DFT results

* Sc3Ga5O12 in Ia-3d: r2SCAN meta-GGA density 5.26 g/cm³, energy above competing phases 51 meV/atom, cohesive energy 5.72 eV/atom
* tetragonal HgMn<sub>3</sub>Te<sub>4</sub> in P-4m2, no. 115: HSE06 hybrid DFT calculated band gap 2.18 eV
* hexagonal YFe<sub>2</sub>OsB<sub>2</sub> in P6<sub>4</sub>22, no. 181: r2SCAN meta-GGA largest atomic moment 2.28 μB, magnetisation 0.00 T, size of the spin polarisation at Fermi level 0.00 %, lead of parallel spins over the best other order -6.8 meV per magnetic atom
* (20-23)-oriented NiAs-type CrTe surface: r2SCAN meta-GGA work function 4.31 eV